DFT results

loss of one I atom from adsorbed SiFI to the surface, forming SiF* and I*, on Si-terminated TiSi2 (C54) (111)
functional: harmonic transition-state theory on rev-vdW-DF2
remark: this method missed its lab check on barriers; the saddle has no imaginary mode on a rigid slab
log10 of the rate constant of the forward reaction in s⁻¹ at 200 °C: 8.8
log10 of the rate constant of the forward reaction in s⁻¹ at 300 °C: 9.4
log10 of the rate constant of the forward reaction in s⁻¹ at 400 °C: 9.9
300 °C reverse rate constant per site at unit coverages, log10(k/s⁻¹): 9.1

SiH4(ads) on clean W(110), 0.88 intact molecules per nm²
functional: RPBE
remark: the same calculation in r2SCAN+rVV10 missed its lab check; partly dissociated, with a bond stretched by over 18%; at best metastable, as a reacted form is lower in r2SCAN+rVV10
E_slab+ads − E_slab − E_ads,free: -2.18 eV

gaseous SnCl2(OH)2⁻, doublet, anion of: dichlorodihydroxotin
functional: ωB97X-D3(BJ)
zero-point vibrational energy (ZPVE): 0.772 eV
lowest normal-mode frequency (harmonic): 74 cm-1
highest normal-mode frequency (harmonic): 3870 cm-1

Cu2O(100) with a bridging OH density of 5.6 nm⁻², as a model of the native oxide on Cu, inhibitor layer of aniline (bound by aniline + OH* → C6H6N* + H2O), 1.43 nm² surface unit cell, packing density 0.7 molecules/nm²
functional: r2SCAN+rVV10
van der Waals surface coverage: 0.23
largest pinhole diameter: 10.0 Å
average layer height above the surface, taken at the molecules' uppermost atoms: 3.8 Å